crystal  case  method  remark  result
amorphous Si₃N₄ film surface with NH₂ and NH site densities of 4.3 and 4.3 nm⁻², respectively  reaction Hf(NEtMe)4 → HfC12H32N4* (in which the surface's N-Si bond parts; Hf(NEtMe)4 = tetrakis(ethylmethylamido)hafnium), 2.33 nm² cell  rev-vdW-DF2//r2SCAN+rVV10  r2SCAN+rVV10 missed its lab check on barriers; its edge-sharing tetrahedra may be unusually reactive; one patch of a glass that a learned potential made; other bonds change too; the slab has a lower form  activation energy from the adsorbed state 1.37 eV; ΔE_TS (vs. separated reactants) 0.38 eV
α-cristobalite SiO₂(101) with an F coverage of 4.9 nm⁻²  etch step (*O)SiF3 + CH3F(g) → *OCH3 + SiF4(g) (CH3F breaking the last Si-O back bond; once the site has reacted with 2 HF), 1.63 nm² cell  r2SCAN+rVV10  this method missed its lab check on barriers  activation barrier relative to the adsorbed state 2.81 eV; apparent activation barrier relative to the separated reactants 2.36 eV; transition-state energy relative to the adsorbed products 2.84 eV; overall barrier including desorption (largest rise from any state to a later one) 2.81 eV
clean TiN(100) surface  reaction [C2H5O]* + MoF6 → F* + [C2H5O]MoF5 at a full inhibitor layer of ethanol (bound by EtOH → C2H5O* + ½ H2; 6.7 per nm²), 1.78 nm² cell  rev-vdW-DF2//r2SCAN+rVV10  not checked against measurements; from a constrained structure, not a true saddle; its electronic state is in doubt; the adsorbed precursor is ionized, so this holds only at about one per cell  activation energy from the adsorbed state 1.67 eV
Si(111) whose top-layer Si atoms each carry one Cl  etch step (*Si)2SiCl2 + F2(g) → (*Si)SiCl2F + *SiF (F2 breaking the Si-Si back bond; once the site has reacted with 1 Cl2), 1.15 nm² cell  RPBE//r2SCAN+rVV10  r2SCAN+rVV10 missed its lab check on barriers; a lower path may exist; a structure isn't fully relaxed; an adsorbed atom starts beneath the surface; includes the strain of a crowded layer  activation barrier relative to the adsorbed state 0.73 eV; apparent activation barrier relative to the separated reactants 0.81 eV; E_a,overall (largest rise from any state to a later one) 0.81 eV
Cu2O(100) with 5.6 bridging OH per nm² (a model of copper's native oxide)  reaction Mo(cht)(CO)3 → Mo(cht)(CO)2* + CO (Mo(cht)(CO)3 = tricarbonyl(cycloheptatriene)molybdenum), 1.43 nm² cell  r2SCAN+rVV10  this method missed its lab check on barriers  activation energy from the adsorbed state 1.32 eV; ΔE_TS (vs. separated reactants) 0.35 eV
otherwise H-covered Si(001) with a (2×1) reconstruction  reaction Si3H8(g) → SiH(SiH3)2* + H* (dissociative adsorption; SiH(SiH3)2 goes to the Ge atom and H to the Si atom) at the two atoms of one dimer (bare Si and bare Ge), 2.36 nm² cell  rev-vdW-DF2//r2SCAN+rVV10  r2SCAN+rVV10 missed its lab check on barriers  activation barrier relative to the adsorbed state 0.34 eV; relative energy of the transition state (zero = separated reactants) -0.25 eV; reverse activation barrier E_a(rev) 1.90 eV; E_a,overall (largest energy increase from any state to a later one) 0.34 eV
a-HfO₂ slab with 6.7 surface OH per nm²  reaction SiPh(OMe)3 → SiPh(OMe)2* + OMe* (SiPh(OMe)3 = trimethoxy(phenyl)silane), 1.19 nm² cell  ωB97M-V//r2SCAN+rVV10  r2SCAN+rVV10 missed its lab check on barriers; a lower path may exist; a proton moves first, over the path's highest saddle; includes a surface proton's move; one patch of a glass that a learned potential made; other bonds change too  activation energy from the adsorbed state 0.04 eV
Ru(0001) with 4.0 F/nm² on the terrace  etch step *RuF4 + *F → RuF5(g) (the Ru is an adatom, and takes F from the terrace), 1.01 nm² cell  rev-vdW-DF2//r2SCAN+rVV10  not checked against measurements; its electronic state is in doubt  activation barrier from the start of the path 0.46 eV; transition-state energy relative to the adsorbed products 0.21 eV
H-terminated GaN(0001) apart from the reaction site  reaction NH2* + H* → NH3(g) (recombinative desorption) at two neighbouring top atoms (Sc-NH2 and Ga-H), H on three top atoms in four, 1.05 nm² cell  ωB97M-V//r2SCAN+rVV10  r2SCAN+rVV10 missed its lab check on barriers; the surface rearranged as it relaxed  barrier height 2.52 eV; energy barrier of the reverse surface reaction, from adsorbed products 0.80 eV; overall energy barrier including desorption (largest rise from any state to a later one) 3.34 eV
hydroxylated α-Al2O3(0001), with 15.3 bridging OH per nm²  reaction O-H* + O-AlCl2* → (O)2AlCl* + HCl (later ligand exchange; following O-H* + AlCl3 → O-AlCl2* + HCl; the grafted Al is bonded to one O and two OH of the surface), 1.37 nm² cell  HSE06-D3(BJ)//r2SCAN+rVV10  r2SCAN+rVV10 missed its lab check on barriers; the saddle covers only part of the step  barrier height 0.55 eV; energy barrier of the reverse surface reaction, from adsorbed products 0.13 eV; overall energy barrier including desorption (largest rise from any state to a later one) 0.89 eV
uncovered monoclinic ZrO₂ (-111)  etch step *ZrCl + *O + HCl(g) → *ZrCl-Cl + *O-H (HCl splitting its H-Cl bond; once the site has reacted with 1 HCl), 1.33 nm² cell  HSE06-D3(BJ)//r2SCAN+rVV10  not checked against measurements; a barrierless path may exist; a higher saddle may lie on the way; no saddle was found  activation barrier from the start of the path 0.37 eV
disordered RuO₂/Ru(0001) with 3.8 OH nm⁻², a stand-in for ruthenium's native oxide  reaction O-H* + SiMe2(NMe2)2 → O-SiMe2(NMe2)* + HNMe2 (SiMe2(NMe2)2 = bis(dimethylamino)dimethylsilane), 1.57 nm² cell  RPBE//r2SCAN+rVV10  r2SCAN+rVV10 missed its lab check on barriers; a higher saddle may lie on the way; includes a change of the surface's moments; includes a rearrangement of the surface; its electronic state is in doubt; one patch of a glass that a learned potential made  activation energy from the adsorbed state 1.08 eV